{"formula": "Mo native oxide, modeled as a-MoO3 with 4.1 OH/nm²", "case": "inhibitor layer of acetic acid (bound by AcOH + OH* → C2H3O2* + H2O), 1.46 nm² cell", "xc": "ωB97M-V//r²SCAN+rVV10", "remark": "r2SCAN+rVV10 missed its lab check on layers' densities and losses; one patch of a glass that a learned potential made; the full layer is unfavourable at 200 °C and 100 Pa", "saturation coverage (until sites run out or further molecules gain over 0.6 eV less than the first) [molecules per nm²]": 4.1}
{"formula": "clean tungsten (110) surface", "case": "inhibitor layer of benzaldehyde (bound by benzaldehyde → C7H5O* + ½ H2), 1.48 nm² cell", "xc": "optB88-vdW//r²SCAN+rVV10", "remark": "r2SCAN+rVV10 missed its lab check on layers' densities and losses", "saturation coverage (until sites run out or further molecules gain over 2.0 eV less than the first) [molecules per nm²]": 2.0}
{"formula": "bare Ru(0001)", "case": "inhibitor layer of hexanethiol (bound by HexSH → C6H13S* + ½ H2), 1.57 nm² cell", "xc": "optB88-vdW//r²SCAN+rVV10", "remark": "r2SCAN+rVV10 missed its lab check on layers' densities and losses", "saturation coverage (until sites run out or further molecules gain over 2.0 eV less than the first) [molecules per nm²]": 5.7}
{"formula": "amorphous Al2O3 with 7.2 OH per nm²", "case": "inhibitor layer of (dimethylamino)dimethyl(3,3,3-trifluoropropyl)silane (bound by SiMe2(C2H4CF3)(NMe2) + H* → SiC5H10F3* + C2H7N), 1.11 nm² cell", "xc": "r²SCAN+rVV10", "remark": "this method missed its lab check on layers' densities and losses; one patch of a glass that a learned potential made; the slab has a lower form", "saturation coverage (until sites run out or further molecules gain over 0.5 eV less than the first) [molecules per nm²]": 1.8}
{"formula": "amorphous SiO2 with 4.1×10¹⁴ OH/cm²", "case": "inhibitor layer of tris(dimethylamino)(methyl)silane (bound by SiMe(NMe2)3 + H* → SiC5H15N2* + C2H7N), 1.45 nm² cell", "xc": "optB88-vdW//r²SCAN+rVV10", "remark": "r2SCAN+rVV10 missed its lab check on layers' densities and losses; one patch of a glass that a learned potential made; the slab has a lower form", "saturation coverage (until sites run out or further molecules gain over 0.7 eV less than the first) [molecules per nm²]": 1.4}
{"formula": "beta-Si3N4 (0001) with 6.0 OH and 6.0 NH groups per nm²", "case": "inhibitor layer of butanal (bound by butanal + H* → C4H9O*), 1.50 nm² cell", "xc": "rev-vdW-DF2//r²SCAN+rVV10", "remark": "r2SCAN+rVV10 missed its lab check on layers' densities and losses; the slab has a lower form; this layer may not form", "saturation coverage (until sites run out or further molecules gain over 0.5 eV less than the first) [molecules per nm²]": 6.0}
{"formula": "clean C54-TiSi2(001) surface", "case": "inhibitor layer of bis(dimethylamino)dimethylsilane (bound by SiMe2(NMe2)2 → SiC4H12N* + C2H6N*), 1.57 nm² cell", "xc": "r²SCAN+rVV10", "remark": "this method missed its lab check on layers' densities and losses; the slab has a lower form", "saturation coverage (until sites run out or further molecules gain over 0.6 eV less than the first) [molecules per nm²]": 1.3}
{"formula": "amorphous Ta2O5 with 4.7×10¹⁴ OH/cm²", "case": "inhibitor layer of trimethoxy(propyl)silane (bound by Si(nPr)(OMe)3 + H* → SiC5H13O2* + CH4O), 1.27 nm² cell", "xc": "ωB97M-V//r²SCAN+rVV10", "remark": "r2SCAN+rVV10 missed its lab check on layers' densities and losses; one patch of a glass that a learned potential made; the slab has a lower form", "saturation coverage (until sites run out or further molecules gain over 0.5 eV less than the first) [molecules per nm²]": 1.6}
{"formula": "bare Mo(110)", "case": "inhibitor layer of 1,3-dimethylimidazol-2-ylidene (bound by IMe → C5H7N2* + ½ H2), 1.54 nm² cell", "xc": "rev-vdW-DF2//r²SCAN+rVV10", "remark": "r2SCAN+rVV10 missed its lab check on layers' densities and losses", "saturation coverage (until sites run out or further molecules gain over 2.0 eV less than the first) [molecules per nm²]": 2.6}
{"formula": "clean copper (111) surface", "case": "inhibitor layer of benzenethiol (bound by PhSH → C6H5S* + ½ H2), 1.48 nm² cell", "xc": "RPBE//r²SCAN+rVV10", "remark": "r2SCAN+rVV10 missed its lab check on layers' densities and losses; the full layer is bonded otherwise than a lone molecule", "saturation coverage (until sites run out or further molecules gain over 1.2 eV less than the first) [molecules per nm²]": 4.7}
{"formula": "native oxide of Co metal (wurtzite CoO(0001) model, 5.7 bridging OH groups per nm²)", "case": "inhibitor layer of 3-hexyne (bound by hexyne + H* → C6H11*), 1.40 nm² cell", "xc": "optB88-vdW//r²SCAN+rVV10", "remark": "r2SCAN+rVV10 missed its lab check on layers' densities and losses; this layer may not form; this method nearly closes the oxide's gap", "saturation coverage (until sites run out or further molecules gain over 0.5 eV less than the first) [molecules per nm²]": 2.8}
{"formula": "clean TiN(100)", "case": "inhibitor layer of acetic acid (bound by AcOH → C2H3O2* + ½ H2), 1.78 nm² cell", "xc": "optB88-vdW//r²SCAN+rVV10", "remark": "r2SCAN+rVV10 missed its lab check on layers' densities and losses", "saturation coverage (until sites run out or further molecules gain over 1.5 eV less than the first) [molecules per nm²]": 5.6}
{"formula": "amorphous HfO2 with 6.7×10¹⁴ OH/cm²", "case": "inhibitor layer of pinacolborane (bound by HBpin + H* → BC6H12O2* + H2), 1.19 nm² cell", "xc": "ωB97M-V//r²SCAN+rVV10", "remark": "r2SCAN+rVV10 missed its lab check on layers' densities and losses; one patch of a glass that a learned potential made; sensitive to the site; the full layer is bonded otherwise than a lone molecule", "saturation coverage (until sites run out or further molecules gain over 1.1 eV less than the first) [molecules per nm²]": 3.3}